r2SCAN+U predicts that Ti8O13 [R-3, rhombohedral] has a bulk modulus of 162 GPa.